(103)-oriented RhMg2Sc surface (space group I4/mmm), outermost layer Sc, subsurface Rh
functional: r2SCAN meta-GGA
work function: 2.93 eV

michenerite (PdBiTe), (110) facet, outermost layer half a layer of Te, subsurface BiPd2Te
functional: r2SCAN+rVV10
work function: 4.87 eV

(100)-oriented Pd7Mn3 surface (space group C2/m), outermost layer Pd, subsurface Mn
functional: r2SCAN meta-GGA
work function: 4.31 eV

PrO (space group Fm-3m), (111) surface, ending in Pr over O
functional: r2SCAN meta-GGA
work function: 3.84 eV

(100)-oriented TaTi3N4 surface (space group Pm-3m), outermost layer Ti2N2, subsurface TiTaN2
functional: r2SCAN meta-GGA
work function: 2.78 eV

HfRuP (space group P-62m), (11-21) surface, ending in RuP over Hf
functional: r2SCAN meta-GGA
work function: 4.24 eV

(001)-oriented Ga2InZn2 surface (space group I4/mmm), outermost layer half a layer of In, subsurface Zn
functional: r2SCAN meta-GGA
work function: 4.21 eV

(0001)-oriented L1₁-ordered CuPt surface, outermost layer Cu, subsurface Pt
functional: r2SCAN meta-GGA
work function: 4.87 eV

(110)-oriented Ni7Zr2 surface (space group C2/m), outermost layer half a layer of Ni, subsurface Zr, Ni and Ni
functional: r2SCAN meta-GGA
work function: 3.38 eV

(0001)-oriented Cr2N surface (space group P-31m), outermost layer N, subsurface 2 Cr
functional: r2SCAN meta-GGA
work function: 5.09 eV
lab value: Cr2N (P-31m): work function 3.45 eV (film, 298 K, ion-plasma coating on steel, glow-discharge cleaned, contact potential difference)

(10-11)-oriented AlAuMg2 surface (space group P63/mmc), outermost layer Mg, subsurface MgAl
functional: r2SCAN meta-GGA
work function: 3.48 eV

(001)-oriented Tl5Pr3 surface (space group Cmcm), outermost layer half a layer of Tl, subsurface 2 Pr
functional: r2SCAN meta-GGA
work function: 3.17 eV

(10-1)-oriented MnCuTe4 surface (space group P2/m), outermost layer Te, subsurface Cu
functional: r2SCAN+rVV10
work function: 4.82 eV

(310)-oriented Rh5VMg2B2 surface (space group P4/mbm), outermost layer Mg, subsurface V2Rh2B2
functional: r2SCAN meta-GGA
work function: 3.97 eV

Nb3S5 (space group P1), (10-1) surface, ending in Nb over 5 S
functional: r2SCAN meta-GGA
work function: 4.52 eV

(100)-oriented InBiBa2O6 surface (space group Fm-3m), outermost layer Ba2O2, subsurface BiInO4
functional: r2SCAN meta-GGA
work function: 3.92 eV